Within HSE06 on r2SCAN geometries, an O atom (bonded to 1 Ga and 2 Zn at 1.77 to 1.90 Å) in low-density a-InGaZnO4 model with ρ = 4.75 g·cm⁻³ (non-defective cell, melt-quench realization 3) (remark: such values missed their lab check; a learned potential made the glass) is found to have a nuclear quadrupole coupling constant C_Q of ¹⁷O of 4.93 MHz. Within r2SCAN+rVV10, a free-standing (101) film of 8 cation layers cut from polar orthorhombic (Pca21) HfO2 (polar axis c, with 1 × (O replaced by 2 Cl) on each face per 36 Å² cell, faces named by its polarization as cut) (remark: not checked against measurements; the film left that phase as it relaxed, and what it became depends on the search) is found to have a mean bond length of Cl bound to 1 cation (at the polarization's positive face) of 2.36 Å, a mean Bader charge of Cl bound to 1 cation (at the polarization's positive face) of -0.64 e, a mean cation–Cl bond length for 2-coordinate Cl on the positively polarized surface of 2.68 Å, a mean Bader charge of 2-coordinate chlorine at the positively polarised face of -0.69 e, a mean cation–O bond length for 3-coordinate O on the positively polarized surface of 2.08 Å and a mean Bader charge of 3-coordinate oxygen at the positively polarised face of -1.29 e. a free-standing (001) film of 6 cation layers cut from brookite (Pbca) TiO2 (indexed on a 9.2 × 5.4 × 5.1 Å cell, at +2% biaxial strain, bare) was studied in r2SCAN+rVV10 (remark: the same calculation in HSE06 missed its lab check; the k-mesh can miss a band edge), where its ionisation energy from the bulk band edge (mean of both faces) equals 7.49 eV. Within rev-vdW-DF2, the reaction SiBr2Cl* → SiBr2* + Cl* on Si-terminated C54-TiSi2(111) (remark: not checked against measurements) is found to have a reaction energy E_rxn, non-interacting separate adsorbates of 0.07 eV. Within RPBE on rescaled PBEsol geometries, cleavage along a (0001) plane doped with Se at Co sites in cobalt metal (Co) in P63/mmc, no. 194 (1 Se per 4 primitive in-plane unit cells (planar density 4.78 × 10¹⁴ cm⁻²), electrically neutral cell, fracture plane between layers initially 1.98 Å apart) (remark: the same calculation in PBEsol missed its lab check) is found to have a segregation energy per Se atom from the bulk to the relaxed fracture surface (negative for an embrittler) of -2.08 eV and a relative change in relaxed work of separation with respect to the pure crystal of -40.1 %. A Br atom (bonded to Si of the surface) of reacted SiBr4 (split into Br3Si (on Si) and Br (on Si)) on bare Si(100) p(2×2) surface with tilted dimers (coverage 0.85 × 10¹⁴ cm⁻²) was studied in HSE06 ΔSCF on r2SCAN+rVV10 geometries (remark: not checked against measurements; other products may be lower), where its Br 3d5/2 core-level shift with respect to Si-bound Br in gaseous SiBr4 equals -2.43 eV. Within r2SCAN with semicore states, a Zn atom (bonded to 4 O at 1.93 to 1.99 Å) in amorphous In-Ga-Zn oxide (In:Ga:Zn = 4:2:3) (defect-free, quenched sample 6) (remark: such values missed their lab check; a learned potential made the glass; the sign means little, as η is near 1) is found to have a ⁶⁷Zn quadrupolar coupling constant C_Q of -6.4 MHz. Within RPBE, a single Al adatom at an A-type step on Al(111) with Ge in every other edge site (remark: the same calculation in r2SCAN+rVV10 missed its lab check on barriers; the adatom is metastable, as it's lower once it enters or rearranges the surface; the added element's arrangement is assumed) is found to have a hopping activation energy on the upper side of the step, on the terrace of 0.043 eV, a diffusion barrier for hopping along the lower step edge of 0.362 eV, a barrier for adatom descent by rolling over the step edge, from the upper-edge site of 0.381 eV, a step-edge (Ehrlich–Schwoebel) barrier for interlayer hopping, descent saddle minus terrace saddle of 0.338 eV, an interlayer diffusion barrier by the exchange (push-out) mechanism, from the upper step edge of 0.125 eV and an Ehrlich-Schwoebel (ES) barrier, exchange mechanism, as descent saddle minus terrace saddle of 0.082 eV.